Within r²SCAN, Ni2Ru2Co4Si3Ge (Pm) is found to have a mean Ru–neighbor distance (13 nearest neighbors) of 2.609 Å and a mean Ni–neighbor distance (13 nearest neighbors) of 2.586 Å.